DFT results

Task: estimate the r2SCAN ΔSCF on r2SCAN+rVV10 geometries result for an S atom (bonded to H and C, and to Ru of the surface; donating an H bond to O) of intact adsorbed BuSH on Ru(0001) surface with a 1/4 ML p(2×2) oxygen adlayer in hcp hollow sites (at a coverage of 0.99/nm²) (remark: not checked against measurements).
Answer: core-level S 2p3/2 binding-energy shift (relative to S bonded to H and C in gaseous BuSH, after adding the adsorbate-free surface's work function) -0.51 eV, initial-state part of the S 2p3/2 shift (relative to S bonded to H and C in gaseous BuSH, after adding the adsorbate-free surface's work function) 2.33 eV and final-state (screening) part of the S 2p3/2 shift (relative to S bonded to H and C in gaseous BuSH, after adding the adsorbate-free surface's work function) -2.84 eV